Calculated properties

* Zr2N (10-10) surface (space group P-3m1, trigonal), 14.1-Å-thick slab: LDA density of states within about 0.2 eV of the Fermi level 1.040 states/eV per atom
* CrPt2Al (space group P4/mmm, tetragonal), neutral Al antisite on the Cr site (Al_{Cr}), 32-atom host supercell, chemical potentials taken from the elemental phases: LDA (remark: doubtful: it includes the strain energy of another functional's geometry) formation energy -2.19 eV
* Pb7SSe2Te4 (space group P1, triclinic), neutral Pb vacancy defect (v_{Pb}) (site 1 of 7), 28-atom host supercell, chemical potentials taken from the elemental phases: r²SCAN (remark: doubtful: it includes the strain energy of another functional's geometry) formation energy 1.92 eV
* Ta4AuC2P (space group P-6m2, hexagonal), neutral C antisite on the Au site (C_{Au}), 32-atom host supercell, chemical potentials taken from the elemental phases: rSCAN (remark: doubtful: it includes the strain energy of another functional's geometry) formation energy 3.10 eV
* HfMoN (space group P4/nmm, tetragonal), O dopant on a N site (O_{N}), 1/8 substitution: GGA-PBEsol density of states within about 0.4 eV of the Fermi level 0.385 states/eV per atom
* InGeO3 (10-10) surface (space group P-31m, trigonal), 4.6-Å-thick slab: LDA ionization potential 5.68 eV
* ZrIn2 (001) surface (space group I41/amd, tetragonal), 20.3-Å-thick slab: HSE theoretical band gap 0.00 eV
* YNbNi2Sn2 (space group R3m, rhombohedral), Ca dopant on an Y site (Ca_{Y}), 1/4 substitution: GGA-PBEsol substitution energy 1.16 eV